{"formula": "gallium zinc oxide (amorphous, 1 Ga per 2 Zn)", "case": "H atom (of a hydroxyl; nearest O at 0.973 and 2.34 Å; its O has Zn at 2.06 Å (which has 4 O), Zn at 2.21 Å (4 O), Zn at 2.30 Å (5 O)) at interstitial H (charge +1; as a hydroxyl; nearest metals Zn at 2.5 Å, Zn at 2.5 Å, Zn at 2.7 Å, Zn at 2.9 Å and Zn at 3.2 Å)", "xc": "HSE06 on r2SCAN geometries", "remark": "such values missed their lab check, which had only other elements; a learned potential made the glass; includes a lasting rearrangement of the glass", "²H quadrupole coupling C_Q (eQV_zz/h) [MHz]": 0.284, "quadrupolar asymmetry parameter ηQ": 0.03}
{"formula": "amorphous 5:1:6 indium-gallium-zinc oxide", "case": "H atom (neighbours Zn at 1.63 Å (which has 3 O), Zn at 1.65 Å (3 O), In at 2.40 Å (3 O); nearest O at 2.45 and 2.72 Å) at an O vacancy holding one H (charge -1; as H on metal; the missing O was bonded to 2 In and 2 Zn; nearest metals Zn at 2.0 Å, Zn at 2.1 Å, In at 2.1 Å, In at 2.3 Å and In at 3.7 Å)", "xc": "DFT-r2SCAN", "remark": "such values missed their lab check, which had only other elements; a learned potential made the glass; metals trap two of the electrons, and in HSE06 such forms are almost never as stable as charge +1; includes a lasting rearrangement of the glass", "²H quadrupole coupling C_Q (eQV_zz/h) [MHz]": -0.053, "quadrupolar asymmetry parameter ηQ": 0.78}